{"formula": "reactant complex of the gas-phase reaction Ru(dmbd)(CO)2 + SiH3NHSiH3 → RuH(N(SiH3)2)(dmbd)(CO)2", "case": "singlet; second reactant: a molecular model of an imide bridge; surface modeled: silicon nitride; dmbd: 2,3-dimethylbutadiene", "xc": "ωB97X-D3(BJ)", "entropy difference ΔS vs. free reactants (298 K, 1 bar) [J/(mol K)]": -207.4, "d(Ru–Si) of the additional bond between the reactants [Å]": 2.42, "MBO(Ru–Si) for the additional bond between reactants 1 and 2": 0.71, "d(Ru–H) of the additional bond between the reactants [Å]": 1.63, "MBO(Ru–H) for the additional bond between reactants 1 and 2": 0.56, "net Hirshfeld charge on the first reactant moiety [e]": 0.16}
{"formula": "SiO2 in non-crystalline form", "case": "one HF molecule, deepest energy well in a single cell, centered 2.57 Å from the closest atom of the undisturbed matrix, with a closest contact of 1.66 Å between H and O", "xc": "r2SCAN+rVV10", "remark": "not checked against measurements; a learned potential made the glass", "incorporation energy relative to the isolated gas species (negative if bound) [eV]": -0.53, "ΔZPE of dissolution [eV]": 0.07}
{"formula": "TiN(111), with a full layer of O in the places of the next N, and H on one O in three", "case": "surface Ti atom (bonded to 3 O, and to 2 F of the adsorbate; 1.0 Å above the adsorbate-free surface's top heavy atom) beside reacted XeF2 (split into Xe (with no bond to the surface) and 2 × F (on Ti)), coverage 1.08 per nm²", "xc": "r2SCAN on r2SCAN+rVV10 geometries", "remark": "an idealized termination; other products may be lower", "Bader effective charge of titanium in the ground state [e]": 2.32, "Q_Bader of Ti (final state, incl. core-hole charge) [e]": 1.96}
{"formula": "Si(110) surface with its remaining dangling bonds terminated by H", "case": "reaction P(SiH3)3(g) → P(SiH3)2* + SiH3* (dissociative adsorption) at two bonded surface atoms (bare Si and bare Si), slab model with a 1.25 nm² lateral cell", "xc": "r2SCAN+rVV10", "difference in zero-point energy between the transition state and the adsorbed state [eV]": -0.02, "zero-point energy correction to the transition-state energy relative to the separated reactants [eV]": 0.00, "ZPE correction to the adsorption energy of the unreacted adsorbed state [eV]": 0.02, "change in zero-point energy from the separated reactants to the product [eV]": 0.03}
{"formula": "single K atom on freestanding 1H-MoSe2 monolayer with one Se vacancy in the top Se layer", "xc": "HSE06+rVV10 on r2SCAN+rVV10 geometries", "remark": "not checked against measurements", "out-of-plane diffusion barrier across the sheet from the top side, from the landing site [eV]": 7.51, "activation energy for passing through the sheet from below, starting from the landing site [eV]": 7.06}
{"formula": "Zr2Ni7", "sg": "C2/m", "case": "relaxed using the r2SCAN functional, a the shortest axis and b the longest", "xc": "DFT (PBEsol)", "ρλ (constant λ, from direction-averaged σ) [×10⁻¹⁶ Ω m²]": 13.1}
{"formula": "Zr + Re system (two neutral atoms in free space)", "case": "classical trajectories on the repulsive branch of the lowest potential curve found, Zr impinging on stationary Re, laboratory impact energy", "xc": "scalar-relativistic r2SCAN", "remark": "not checked against measurements", "nuclear stopping cross-section S_n(E) at E = 149 eV [eV Å²]": 309, "nuclear stopping cross-section S_n(E) at E = 447 eV [eV Å²]": 633, "nuclear stopping cross-section S_n(E) at E = 1490 eV [eV Å²]": 1250, "nuclear stopping cross-section S_n(E) at E = 4470 eV [eV Å²]": 2090}
{"formula": "gaseous SiOBr2", "case": "name: dibromooxosilicon", "xc": "ωB97X-D3(BJ)", "Si Hirshfeld charge [e]": 0.47, "O Hirshfeld charge [e]": -0.45, "per-atom Br Hirshfeld charge [e]": -0.01}
{"formula": "gaseous Al(NCO)3", "case": "name: tris(isocyanato)aluminium", "xc": "ωB97M-V//ωB97X-D3(BJ)", "remark": "not checked against measurements", "IE_v [eV]": 11.13, "adiabatic ionisation energy [eV]": 10.87, "vertical electron affinity EA_v [eV]": 0.01, "adiabatic electron affinity [eV]": 1.32, "first VDE of the corresponding monoanion [eV]": 2.69}
{"formula": "asymmetric 43.2° grain boundary (5 -8 4)/(-10 -2 1) (Σ35) in fluorite NiSi2", "xc": "PBEsol + Landauer transport", "remark": "the same calculation in r2SCAN missed its lab check on pure metals' clean boundaries; a form of nearly equal energy has another resistance", "AR [fΩ m²]": 3.91, "electron reflection coefficient R (mean), (5 -8 4) side incidence [%]": 70.7, "electron reflection coefficient R (mean), (-10 -2 1) side incidence [%]": 68.0, "Landauer–Büttiker conductance per unit area [×10¹⁵ S/m²]": 0.1775}
{"formula": "amorphous oxide of In and Ga in the atomic ratio 3:1", "case": "O atom (neighbours Ga at 1.82 Å (which has 4 O), Ga at 1.91 Å (5 O), In at 2.15 Å (6 O)), defect-free, melt-quenched sample 4, broadened by 1 eV, energy scale aligned to the experimental peak of ZnO", "xc": "r2SCAN with half a core hole", "remark": "not checked against measurements; a learned potential made the glass", "O K-edge σ_abs at peak 1 of 3 [Mb]": 1.02, "σ_abs at O K-edge peak 2 of 3 [Mb]": 1.06, "O K-edge XAS peak height (absolute cross section, 3rd of 3 peaks) [Mb]": 0.88}
{"formula": "the reaction CH3C* → CH2C* + H* on Ir(111)", "xc": "RPBE//rev-vdW-DF2", "transition-state energy relative to the adsorbed reactant [eV]": 1.09}